r²SCAN run on BiHfTaO6 (space group Pna21) finished: density = 9.29 g/cm³, energy above competing phases = 33 meV/atom, cohesive energy = 6.59 eV/atom
r²SCAN run on PrRu3B2 (space group P6/mmm) finished: density = 9.55 g/cm³, energy above competing phases = 49 meV/atom, states at Fermi level = 0.63 per eV per atom
r2SCAN+rVV10 run on CsBiTe2 (space group P-3m1) finished: density = 6.10 g/cm³, energy above competing phases = 10 meV/atom, cohesive energy = 2.81 eV/atom
r²SCAN run on fluorite-type PbO2 finished: density = 10.56 g/cm³, energy above competing phases = 120 meV/atom, cohesive energy = 3.68 eV/atom, states at Fermi level = 0.13 per eV per atom [measured: PbO2 (P42/mnm): cohesive energy 232 kcal/mol; PbO2 (tetragonal, P42/mnm): density 9375 kg/m³, or 9.375 g/cm³ (293 K)]
r2SCAN+rVV10 run on PdCrO4 (space group Cmcm) finished: density = 4.64 g/cm³, energy above competing phases = 91 meV/atom, cohesive energy = 4.55 eV/atom
r2SCAN+U run on CuMn(CO3)2 (space group P21/c) finished: density = 4.01 g/cm³, energy above competing phases = 1 meV/atom
r²SCAN run on U4FeSi3 (space group Cm) finished: density = 12.54 g/cm³, cohesive energy = 5.31 eV/atom, states at Fermi level = 1.038 per eV per atom
r²SCAN run on Rb2LiAlF6 (space group Fm-3m) finished: density = 4.02 g/cm³, cohesive energy = 4.64 eV/atom
r2SCAN+rVV10 run on AuRhTeBr2 (space group P21/m) finished: density = 7.22 g/cm³, energy above competing phases = 37 meV/atom, cohesive energy = 3.40 eV/atom
PBE run on LuIr2 (space group I4/mmm) finished: density = 16.61 g/cm³, energy above competing phases = 644 meV/atom, cohesive energy = 6.45 eV/atom, states at Fermi level = 1.46 per eV per atom
r2SCAN+rVV10 run on RbCo2Sb2 (space group I4/mmm) finished: density = 5.95 g/cm³, cohesive energy = 3.37 eV/atom, states at Fermi level = 0.397 per eV per atom
r2SCAN+rVV10 run on Tl2Mn2CrS4 (space group Ibam) finished: density = 5.72 g/cm³, cohesive energy = 3.86 eV/atom